First-principles data

We ran HSE06 hybrid DFT on MgZnCd2Te4 [Cm] (+3% biaxial strain in the (010) plane, other dimensions held) and found that its calculated E_g (direct) is 1.642 eV.
We ran M06-SX on K4HClBr2 [P2/m] and found that its calculated E_g (direct) is 5.209 eV.
We ran TASK on ordered CrSe1.25S0.75 [Cm] and found that its directionally averaged hole effective mass (harmonic mean) is 1.877 m₀.
We ran HSE06 hybrid DFT on HgInCl [F-43m] and found that its cell volume per atom is 34 Å^3/atom.
When LuYTl2Te3S [Pm] (in the unit cell of LaYTl2Te3S) is calculated with HSE06 hybrid DFT, the calculated energy gap is 1.6 eV.
When CuPdP [P4/nmm] is calculated with r2SCAN meta-GGA, the cell volume per atom is 14 Å^3/atom.
When NiMgGa [Amm2] is calculated with PET-OMat-S (machine-learned potential), the bulk modulus is 80 GPa.
When ordered LiMg0.5Zn0.5As [P-4m2] (superlattice with 1/1 periodicity) is calculated with DFT (PBEsol), the directionally averaged hole effective mass (harmonic mean) is 0.188 m₀, the shear modulus (VRH average) is 39.70 GPa, the Hill-averaged Young's modulus is 95.65 GPa, the Poisson's ratio (Voigt–Reuss–Hill average) is 0.204, the v_L (polycrystal) is 5.267 km s⁻¹ and the transverse acoustic velocity v_T in polycrystalline form is 3.210 km s⁻¹.
When ordered Ca2SnTe0.5Se2.5 [C2/m] is calculated with r2SCAN meta-GGA, the calculated energy gap is 1.5 eV.
We ran r2SCAN+SOC on LaCu2Ga3 [P6/mmm] (-1.6% equibiaxial strain in (10-10)) (remark: doubtful) and found that its E_strained − E_unstrained is 4.958 meV per atom.
We ran r2SCAN meta-GGA on Au2AgCoIn2 [P-4m2] (remark: not the ground state) and found that its net spin moment is 0.3 μ_B/atom.
When SrBePH [P3m1] is calculated with MACE-MPA-0 (machine-learned potential) (remark: without LO-TO splitting), the highest-frequency Γ mode without LO–TO splitting is 1306 1/cm.
We ran MACE-MPA-0 (machine-learned potential) on Zn7Se2Te5 [C2/m] and found that its cell volume per atom is 26 Å^3/atom.
When LaCaPtAl [R3m] is calculated with DFT (PBEsol), the in-plane ρ_0 × λ (⊥ c) is 15.73 10⁻¹⁶ Ω m², the product of resistivity and electron mean free path along the c direction is 29.88 10⁻¹⁶ Ω m², the Poisson's ratio (Voigt–Reuss–Hill average) is 0.367, the v_L (polycrystal) is 2.507 km s⁻¹, the transverse acoustic velocity v_T in polycrystalline form is 1.149 km s⁻¹ and the θ_D from elastic constants is 125.0 K.
When tantalum pentoxide [Pmmn] (in the unit cell of V2O5) is calculated with rVV10, the lowest zone-centre optic mode frequency (negative when imaginary) is 31.22 1/cm.
We ran DFT (PBEsol) on GaBAsSb [Cc] and found that its ΔE_f is 0.1 eV atom⁻¹.
We ran r2SCAN+SOC on ordered HgS0.25Se0.5Te0.25 [I-42m] (remark: doubtful: it includes the strain energy of another functional's geometry) and found that its ΔE_f is -0.3 eV atom⁻¹.
When magnesium niobate [C2/m] is calculated with r2SCAN+D3(BJ), the ε_∞ (isotropic average) is 4.124 and the mean long-wavelength refractive index is 2.031.
We ran GFN1-xTB (tight binding) on ordered InP0.5As0.5 [R3m] and found that its cell volume per atom is 27 Å^3/atom.
When ordered Sn0.6Ge0.4 [Imm2] (at 2 GPa) is calculated with PET-OMat-S (machine-learned potential), the lowest zone-centre optic mode frequency (negative when imaginary) is 33.90 1/cm.
We ran r2SCAN meta-GGA on BaHOI [P63mc] and found that its electron effective mass m* is 0.37 m₀.
When In2SnSe4 [C2/m] is calculated with r2SCAN meta-GGA (remark: doubtful: the gap is so narrow that the bands may be crossed or inverted), the calculated energy gap is 0.0 eV.
When Ba2PtZn [Amm2] is calculated with r2SCAN meta-GGA, the electron-phonon mass enhancement parameter λ is 0.424 and the mean free path of electrons at 300 K is 4.421 nm.
We ran rVV10 on fluorine [P21/c] and found that its lowest zone-centre optic mode frequency (negative when imaginary) is 79.75 1/cm.
We ran PET-OMAD-S (machine-learned potential) on Mg2Sb2S4BrCl [Cm] and found that its bulk modulus is 37 GPa.
When LaIrGe [P-6m2] is calculated with optPBE-vdW, the N(E) within ~0.2 eV of E_F is 1.002 states/eV per atom and the Fermi-surface average of v_F is 3.027 10⁵ m/s.
We ran DFT (PBEsol) on hexagonal Ni3In (+4.5% equibiaxial strain in (11-20)) and found that its lowest zone-centre optic mode frequency (negative when imaginary) is 83.40 1/cm.
We ran vdW-DF on ordered Ni2Sn0.5Si0.5O4 [F-43m] (at 4 GPa) and found that its largest local spin magnetic moment μ_spin is 1.566 μ_B.
When Cs2CdS2 [Ibam] is calculated with r2SCAN+D3(BJ)-ATM (remark: doubtful: it includes the strain energy of another functional's geometry), the ΔE_f is -1.3 eV atom⁻¹.
When Ca2MgY3Te3Se3 [Cm] is calculated with HSE06 hybrid DFT, the N(E) within ~0.4 eV of E_F is 0.370 states/eV per atom and the mixing energy relative to CaYTeSe and MgYTeSe in the R3m structure is 8.812 meV per atom.
When Hf3SiO8 [Immm] is calculated with optB88-vdW, the cell volume per atom is 11 Å^3/atom.
When RbMgCuSe2 [Cmme] is calculated with DFT (PBEsol) (remark: doubtful), the directionally averaged hole effective mass (harmonic mean) is 1.164 m₀.